At the r²SCAN level, antiperovskite Co$_{3}$ZnC shows a shear modulus G of 93 GPa and an elastic modulus (E) of 243 GPa.
According to r²SCAN, Sc2Au2InSn [P-4m2] has a density ρ of 8.75 g/cm³, a ΔE vs. competing phases of 24 meV atom⁻¹, an E$_{coh}$ of 4.20 eV per atom and a Fermi-level density of states of 0.57 per eV per atom.
At the r²SCAN+U level, Ba7ZnFe8As16O44 [Pm] shows a bulk modulus K of 64 GPa.
According to r²SCAN, Ga$_{7}$TcSi$_{8}$O$_{28}$ [P2, #3] (remark: the magnetic order is undecided) has a net magnetic moment μ of 0.05 μB/atom.
At the r²SCANh level, α-zinc silicate shows a formation energy per atom of -2.30 eV per atom. When it is measured, the formation enthalpy is -1636.7 kJ/mol (298 K).
At the r²SCAN level, Ir$_{8}$Zn$_{4}$GaSi$_{3}$ [P4/mmm, #123] shows a bulk modulus K of 239 GPa.
At the r²SCAN level, the LaCuSb$_{2}$ (101) surface [P4/nmm, #129] shows a surface energy σ of 0.74 J/m2.
According to PET-MAD, on structures that it relaxed and DFT didn't, the Ba$_{2}$La$_{2}$Bi$_{3}$ (211) surface [I2$_{1}$3, #199] (remark: on the second side of (211), with the saddle 0.81 eV below the gas) has a dissociative adsorption barrier of gas-phase N$_{2}$ (MLIP, on MLIP-relaxed structures) of 0.00 eV.
According to PBEsol, HfTa$_{2}$B$_{6}$ [P6/mmm, #191] has a density ρ of 12.10 g/cm³, a ΔE vs. competing phases of 16 meV atom⁻¹ and a Fermi-level density of states of 0.24 per eV per atom.
According to r²SCAN, Rb$_{2}$NbO$_{3}$ [C2/m, #12] has a density ρ of 4.69 g/cm³, a ΔE vs. competing phases of 77 meV atom⁻¹ and an E$_{coh}$ of 5.01 eV per atom.
According to r²SCAN, CaHfAs$_{2}$ [R$\bar{3}$m, #166] has a net magnetic moment μ of 0.00 μB/atom.
At the r²SCAN level, Fe$_{3}$Ir$_{5}$ [Cmmm, #65] shows a maximum magnetic moment on an individual atom of 3.24 μ_B, a net magnetization of 0.00 T, an absolute spin polarisation at the Fermi level of 0.00 % and an energy of the lowest non-ferromagnetic order relative to the ferromagnetic state of -130 meV per magnetic atom.
According to RPBE, the (210) surface of Ni3Ge2 [Pnma] (slab: large) has a H adsorption energy (RPBE) of -0.01 eV, a Cl adsorption energy (RPBE) of -0.72 eV and a ΔE_H* − ΔE_Cl* (RPBE) of 0.71 eV.
At the r²SCAN+U level, Mg4Fe7V(SO4)8F8 [P-1] shows a mean atomic volume of 12.1 Å³ per atom.
At the r²SCAN+rVV10 level, the SrNb$_{2}$Se$_{4}$ (10$\bar{1}$) surface [P2$_{1}$/m, #11] (remark: perhaps lowered by a distortion) shows a surface energy σ of 0.72 J/m2.
According to r²SCAN+rVV10, Hf$_{20}$C$_{16}$Sb$_{8}$I [P$\bar{3}$m1, #164] has a density ρ of 9.99 g/cm³, an E$_{coh}$ of 7.15 eV per atom and a Fermi-level density of states of 0.204 per eV per atom.
According to r²SCAN+rVV10, WTeS [Pnnm, #58] has a formation energy per atom of -0.49 eV per atom.
At the r²SCAN level, TiMoB$_{2}$ [Amm2, #38] shows a shear modulus G of 226 GPa and an elastic modulus (E) of 533 GPa.
According to r²SCAN, without spin-orbit coupling, at 300 K, InAl$_{2}$As$_{3}$ [Cmc2$_{1}$, #36] has an electron DOS mass of 0.22 m_e and a DOS effective mass m$_{d}$* for holes of 1.13 m_e.
According to HSE06, β-HfB$_{2}$O$_{5}$ has a calculated energy band gap of 6.27 eV.
According to G0W0 with spin-orbit coupling, Sn$_{3}$(SO$_{4}$)$_{2}$(SeO$_{4}$)$_{4}$ [P2$_{1}$/c, #14] has a calculated energy band gap of 5.44 eV.
According to r²SCAN, K$_{2}$Ni$_{3}$C$_{14}$Te$_{4}$ [P6/m, #175] has a density ρ of 3.85 g/cm³, a ΔE vs. competing phases of 20 meV atom⁻¹, an E$_{coh}$ of 5.90 eV per atom and a Fermi-level density of states of 0.09 per eV per atom.
At the r²SCAN level, NiAu$_{31}$Tl$_{15}$PbSb$_{4}$P$_{28}$ [Pm, #6] shows a net magnetic moment μ of 0.00 μB/atom.
According to r²SCAN, an interstitial H atom in VOsIrZn [F$\bar{4}$3m, #216] has a binding energy of a single interstitial H atom of -1.14 eV and a volume change on inserting one H atom of 3.5 Å³.
According to r²SCAN, sodium cuprate(III) [Cmcm, #63] has a density ρ of 3.82 g/cm³ and an E$_{coh}$ of 3.81 eV per atom.
According to HSE06+D3, Ge$_{7}$Se$_{12}$Cl$_{4}$ [P$\bar{4}$, #81] has a calculated energy band gap of 2.56 eV.
At the r²SCAN level, Ba$_{7}$Ge$_{4}$Te$_{5}$ [Pm, #6] shows a bulk modulus K of 23 GPa.
At the r²SCAN level, sodium aluminate [Cm, #8] shows a density ρ of 2.77 g/cm³, a ΔE vs. competing phases of 43 meV atom⁻¹ and an E$_{coh}$ of 5.36 eV per atom. Measurements on NaAlO2 (β, Pna21) find a density of 2.74 g/cm³.
At the r²SCAN level, Sr$_{2}$P$_{7}$I [P2$_{1}$3, #198] shows a bulk modulus K of 31 GPa.
According to r²SCAN, the GdGa$_{18}$B$_{5}$N$_{24}$ (012) surface [P1, #1] (remark: may be polar) has a surface energy σ of 1.46 J/m2.
At the r²SCAN level, Ti$_{4}$Al$_{2}$C$_{3}$ [P$\bar{3}$m1, #164] shows a formation energy per atom of -0.78 eV per atom.
According to r²SCAN, Ti4Au4N3 [P4/mmm] has a mean atomic volume of 13.9 Å³ per atom.